Ca₃In₂Mg₃ (space group P-62m), (10-10) slab, d_slab = 6.9 Å by PET-OMat-S (machine-learned potential) => surface energy 0.7 J/m2
HfNbCN (space group P3m1), (11-20) surface, 6.2 Å film by PET-MAD-S 1.6 (machine-learned potential) => surface energy 3.1 J/m2
Ba₂GeO₂Te₂ (space group P2₁/m), (0 1 0) slab, d_slab = 12.8 Å by DFT-PBEsol => surface energy 0.3 J/m2
LaOSe₂Te (space group P4/nmm), (1 0 0) slab, d_slab = 4.1 Å by BEEF-vdW (remark: doubtful: it includes the strain energy of another functional's geometry) => surface energy 0.5 J/m2
VCo2Ga3 (space group P4/mmm), (110) surface, 5.9 Å film by PET-OMat-S (machine-learned potential) => surface energy 1.4 J/m2
Al₂Co₂Ni₃ (space group C2/m), (1 0 0) slab, d_slab = 7.5 Å by PET-OMat-S (machine-learned potential) => surface energy 2.3 J/m2
Ga3PAs2 (space group Cmc21), (010) surface, 10.2 Å film by HSE12 (remark: doubtful: it includes the strain energy of another functional's geometry) => surface energy 0.6 J/m2
AsBaHMg (space group P3m1), (11-20) slab, d_slab = 6.8 Å by DFT-PBEsol => surface energy 0.8 J/m2